| Formula | Symmetry | Method | Result |
|---|---|---|---|
| CaHf15O31 | P1 | r2SCAN | electric field gradient V_zz at Ca 6.57 ×10²¹ V/m²; (V_xx − V_yy)/V_zz at the Ca site 0.56; magnitude of C_Q(Ca) 6.48 MHz; highest NQR transition frequency for Ca 1.34 MHz |
| Cs₂LiCmI₆ | Fm3̄m | r2SCAN+rVV10 | electric field gradient V_zz at Cs 0.00 ×10²¹ V/m²; electric field gradient V_zz at Li 0.00 ×10²¹ V/m²; electric field gradient V_zz at Cm 0.00 ×10²¹ V/m²; electric field gradient V_zz at I 13.8 ×10²¹ V/m²; (V_xx − V_yy)/V_zz at the I site 0.00; magnitude of C_Q(I) 230 MHz |
| RbMnBr2Cl | R-3m | r2SCAN+U+rVV10 shifted to the HSE06 gap | n_o(589 nm) 1.84; index of refraction for c-polarized light (589 nm) 1.85 |
| Cs₂TcI₂Br₄ | I4/mmm | r2SCAN+rVV10 | electric field gradient V_zz at Cs 1.21 ×10²¹ V/m²; (V_xx − V_yy)/V_zz at the Cs site 0.00; magnitude of C_Q(Cs) 0.100 MHz; highest NQR transition frequency for Cs 0.021 MHz; electric field gradient V_zz at Tc 1.01 ×10²¹ V/m²; (V_xx − V_yy)/V_zz at the Tc site 0.00 |
| HfPt₆In | P4/mmm | r2SCAN | compression modulus 230 GPa |
| ordered In₀.₂₅Al₀.₇₅N | Cm | r2SCAN + SOC | VB spin splitting 0.00 meV; spin-splitting energy ΔE (CB) 0.00 meV |
| NpFeC₂ | Amm2 | r2SCAN | DOS at E_F 0.61 per eV per atom |
| YMgGa₄ | Immm | r2SCAN | formation energy from the elements -0.43 eV atom⁻¹ |
| Y₄Fe₂InGe₄ | C2/m | r2SCAN | stiffness coefficient c46 4.1 GPa |
| Gd₃NCl₆ | P1̄ | r2SCAN shifted to the HSE06 gap | long-wavelength limit of the optical refractive index n_∞ 1.90; high-frequency dielectric constant ε_∞ 3.62; refractive index at 589 nm 1.94; long-wavelength refractive-index anisotropy 0.031; birefringence at 589 nm 0.034; Abbe number V_d 37 |
| V₃(P₂O₇)₂ | P2₁/c | r2SCAN+U | average partial charge on vanadium by Bader partitioning 1.91 e; average partial charge on phosphorus by Bader partitioning 3.89 e; average partial charge on oxygen by Bader partitioning -1.52 e |
| RbCrP₂Se₇ | C2 | r2SCAN+rVV10 | cell volume per atom 27.6 Å3/atom |
| V₃Cr₂Al | P4/mmm | r2SCAN | color coordinate L* 79; CIE 1976 a* coordinate -2; b* value -2; C* value in CIELAB color space 3 |
| Sr6YFe(BO3)6 | R-3 | HSE06 | calculated E_g (direct) 4.00 eV |
| Sc₂HfRh₉ | P4/mmm | r2SCAN | bare Drude plasma energy 5.73 eV; minimum unscreened plasma energy over polarizations 5.62 eV; energy of the lowest-lying plasmon 9.89 eV; −ε′/ε″ (633 nm) 0.87; solar absorptance α_s (opaque) 31 %; T_lum (film thickness 10 nm) 24 % |
| Sr3O2(SO4) | Cmc21 | HSE06 | calculated E_g (direct) 3.96 eV; calculated band gap including spin-orbit coupling 3.96 eV |